| compound | space group | case | method | remark | result |
|---|---|---|---|---|---|
| bare amorphous InGaZnO4 | - | Xe atom (bonded to Zn of the surface) of reacted XeF2 (split into Xe (on Zn) and 2 × F (on Ga)), coverage 0.86 per nm² | r2SCAN ΔSCF on r2SCAN+rVV10 geometries | its lab check passed, but had no case like this; one small patch, and a learned potential made the glass; other products may be lower | Xe 3d5/2 binding energy (referenced to the vacuum level of the adsorbate-free surface, calibrated to one measured line) 676.67 eV |
| initially bare amorphous HfO2, after replacing 0.8 O per nm² by 2 Br each | - | 1.20 nm² cell | r2SCAN+rVV10 | from a provisional projection; one patch of a glass that a learned potential made | mean ICOHP of the intact Hf–O back bonds before modification, for surface Hf bonded to 1 Br of the added atoms -4.65 eV; ⟨ICOHP⟩ of intact Hf–O backbonds, after modification, surface Hf with 1 added Br -4.79 eV |
| crystalline Si₃Ge (P-4m2) with 3.8×10²⁰ cm⁻³ of Al impurities at 3.12% Ge-site occupancy | - | periodically doped ordered alloy, neutral impurities, r2SCAN cell parameters from before doping, excluding SOC | TASK on r2SCAN geometries | the same calculation in HSE06 missed its lab check | optical (conductivity) effective mass of holes in the c direction (undoped host, RBA, same carrier density) 0.293 mₑ; m_opt,⊥c of the pristine host under rigid-band hole doping to the same carrier concentration 0.296 mₑ |
| Sc-substituted wurtzite GaN (16.7% of all cation sites) with substitution limited to every second c-plane cation layer | - | Ga₄₀Sc₈N₄₈ periodic cell, no epitaxial constraint, relaxed lattice, free of domain walls | r2SCAN meta-GGA | the same calculation in r2SCAN+rVV10 missed its lab check | d33 4.6 pm/V; d31 -2.0 pm/V; d15 -3.4 pm/V; thin-film piezoelectric coefficient d33,f along c, substrate-clamped 3.16 pm/V |
| gas-phase dissociation ScCl2(OMe) → ScCl2 + OCH3 | - | - | r2SCAN-D4//ωB97X-D3(BJ) | not checked against measurements | bond strength (BDE, 0 K) 4.99 eV |
| wurtzite AlN alloyed with B and La at 4.17% and 4.17% of the cation sites, respectively | - | σ = 0, single SQS configuration, Al₄₄B₂La₂N₄₈ | r2SCAN+rVV10 | - | average Bader charge of Al 2.50 e; average Bader charge of B 2.17 e; average Bader charge of La 1.80 e; average Bader charge of N -2.45 e |
| RP Ba₄Sn₃O₁₀ | - | stress-free, space group I4/mmm, the ideal Ruddlesden-Popper cell's axes a ≤ b, single domain at 0 K and fixed strain | DFT-LDA | - | zero-frequency relative permittivity along a 20.6; static permittivity ε_b 20.6; static relative permittivity along the c axis 16.1 |
| hydroxylated bixbyite Y₂O₃(111), OH_br density = 3.1 nm⁻² (br = bridging) | - | reaction O-H* + SiMe3(NMe2) → O-SiMe3* + HNMe2 (first ligand exchange), cell cross-section 1.94 nm² parallel to the surface | HSE06-D3(BJ)//r2SCAN+rVV10 | r2SCAN+rVV10 missed its lab check on barriers | transition-state energy relative to the adsorbed state 0.96 eV; E_TS relative to separated reactants -0.05 eV; reverse activation energy from the adsorbed products 2.28 eV; overall reaction barrier, maximum energy rise from any state to a subsequent state, including product desorption 1.04 eV |
| Heusler LuPd2In | Fm-3m | r2SCAN structure | HSE06 + Boltzmann transport with a constant relaxation time | the same calculation in r2SCAN missed its lab check on Hall coefficients for a constant mean free path; the mean Hall coefficient's sign depends on the scattering that is assumed | ordinary Hall coefficient for ω_cτ ≪ 1 at 295 K (R_H < 0 for electrons) -0.028 ×10⁻¹⁰ m³/C |
| one In adatom on free-standing monolayer 1H-MoS₂ with three vacant S columns around one ring | - | at the saddle point for penetration through the sheet | r2SCAN+rVV10 | - | out-of-plane distance from the centre plane of the sheet 0.00 Å; In Bader charge 0.08 e; Hirshfeld-partitioned spin magnetization on In 0.04 Bohr magnetons; net magnetic moment (spin) 1 Bohr magnetons; nearest-neighbor In–Mo distance 2.49 Å; ΔE_def(sheet) 2.32 eV |
| diamond-cubic Ge | Fd-3m | Ga on Ge's site next to a vacancy of Ge, net spin 1 μB at charge -2 and 0 μB at charge -3 | HISS | such values missed their lab check | vertical transition energy for radiative electron capture, initial charge state -2 0.09 eV; vertical photoionisation energy for electron release from charge state -3 0.38 eV; classical (Franck-Condon) emission energy for radiative hole capture at charge -3 0.68 eV; vertical photoionisation energy for hole release from charge state -2 0.97 eV |
| gaseous TiOF | - | name: fluorooxotitanium | B2GP-PLYP-D3(BJ)//ωB97X-D3(BJ) | not checked against measurements | vertical ionisation energy (VIE) 8.12 eV; adiabatic IE 7.60 eV; electron affinity (vertical) 1.24 eV |
| methyl-terminated OSG (SiCOH) with Me/Si = 1.0 (Si₂₂C₂₂O₃₃H₆₆ cell) | - | one He atom, saddle point at one simulation cell's bottleneck, Si14O14 ring, centered 1.59 Å from the closest atom of the pristine glass, closest contact He···H = 2.17 Å | r2SCAN+rVV10 | the glass is a bond-switching model | helium partial charge from Bader analysis -0.02 e; greatest distance moved by any atom of the glass 0.92 Å; glass deformation energy E_def 0.13 eV |
| Hf-alloyed anatase TiO₂ with 1 Hf on the Ti sublattice per 8 formula units | - | (101) film at -2% biaxial strain, space group Cm, the ideal anatase cell's axes, single domain at 0 K and fixed strain | r2SCAN+rVV10 with PBEsol's Born charges and ε∞ | this method missed its lab check; r2SCAN+rVV10 missed a lab check of how strain shifts anatase's soft mode | out-of-plane ΔP at 1 MV/cm (softer polarity) 6.21 μC/cm²; energy-storage density W at 1 MV/cm normal to the film in the softer sense 3.21 J/cm³ |
| AlN | P63mc | ordered alloy with Ga on 1 of 6 Al sites, wurtzite structure, neutral Al5GaN6 cell of symmetry P31m | RPBE | - | lattice constant a_avg expressed for the parent unit cell 3.160 Å; average lattice parameter c referred to the host unit cell 5.091 Å |
| CHCHCHC adsorbed on Ru(0001) with an O precoverage of 11.8 nm⁻² | - | 1.02 nm² of surface per periodic cell | RPBE//rev-vdW-DF2 | the same calculation in rev-vdW-DF2 missed its lab check on clean surfaces | ΔE_form (ref. CH₄(g) and H₂(g)) 7.20 eV; change in E_ads with respect to the pristine surface (positive = less strongly bound) 2.63 eV |
| β-ZrF₄(100) surface | - | reaction Zr(PMe3)* + 4 F* → Zr vacancy + ZrF4(PMe3)(g) at a top Zr atom (originally bonded to 6 F), simulation cell with a 1.54 nm² cross-section parallel to the surface | rev-vdW-DF2//r2SCAN+rVV10 | not checked against measurements | desorption energy of the volatile etch product 3.22 eV |
| the reactant complex of the gas-phase abstraction Ir(EtCp)(cod) + H → Ir(cyclo[C(CHCH3)CHCHCHCH])(cod) + H2 | - | doublet; cod: 1,5-cyclooctadiene | ωB97X-D3(BJ) | - | S − ΣS(free reactants) at 298 K, 1 bar -66.9 J/(mol K); Hirshfeld charge of the first reactant fragment -0.02 e; summed atomic spin populations Σρ_spin of the reactant 1 fragment 0.03 |
| bare TiN(100) | - | reaction [C4H9S]* + W(CO)6 → [C4H9S]W(CO)5* + CO at a full inhibitor layer of butanethiol (bound by BuSH → C4H9S* + ½ H2; 5.6 per nm²), 1.78 nm² cell, gas at 10 Pa | transition-state theory on optB88-vdW//r2SCAN+rVV10 | not checked against measurements; from a constrained structure, not a true saddle; its electronic state is in doubt; the reference layer relaxed to a lower form; with estimated vibrations | Arrhenius activation energy of the reaction from the adsorbed state at 250 °C 5.18 eV; common logarithm of the forward reaction rate coefficient (per second, from the adsorbed state) at 250 °C -39.2 |
| amorphous SiO₂ with an areal fluorine density of 4.1 atoms/nm² | - | etch step (*O)SiF3 + COF2(g) → *OCOF + SiF4(g) (COF2 breaking the last Si-O back bond; once the site has reacted with 1 HF), surface Si with pre-reaction bonds to F of 1.56, 1.57 and 1.57 Å and to O of 1.61 Å, of which the 1.61 Å one breaks, lateral cell area 1.45 nm² | rev-vdW-DF2//r2SCAN+rVV10 | r2SCAN+rVV10 missed its lab check on barriers; one patch of a glass that a learned potential made; one site of one small amorphous model; the surface is metastable, as it has a lower form | intrinsic activation barrier (referenced to the adsorbed reactants) 1.27 eV; TS energy relative to isolated reactants 1.09 eV; reverse activation energy relative to the adsorbed products 1.73 eV; effective barrier (largest energy rise from an earlier to a later state along the pathway, including desorption) 1.27 eV |
| free-standing (010) slab of polar orthorhombic (Pca21) Hf₀.₅Zr₀.₅O₂ with 6 cation layers | - | [001] polar axis, Hf and Zr on alternating atomic planes, H₂O adsorbed on both surfaces at 1 per 27 Å² each | r2SCAN on r2SCAN+rVV10 geometries | not checked against measurements; sensitive to the arrangement of H | magnitude of the vacuum-level step across the film 0.01 eV |
| hydroxylated α-Al2O3(0001), with 15.3 bridging OH per nm² | - | band of the bend of OH bonded to two Al (the higher in wavenumber of 2 such; one mode per cell) at the reacting site before the step O-H* + SiH3(NSi2H6) → O-SiH3* + disilazane, 1.4 nm² cell | rev-vdW-DF2 | not checked against measurements | out-of-plane IR intensity per cell 1.4 km/mol |
| Si₂H₆* → SiH₃SiH₂* + H* step on ruthenium/silicon-terminated CsCl-type RuSi(110) | - | - | rev-vdW-DF2 | this method missed its lab check; it probably has a faster way to split | E_TS relative to the gas-phase reactant -2.32 eV |
| gas-phase reaction CH3NC(CH3)NCO → CH3NC(CH3)N + CO | - | - | r2SCAN+rVV10//PBE0-D3(BJ) | not checked against measurements; a species has a lower, rearranged form | enthalpy of reaction at 298 K 325.2 kJ/mol |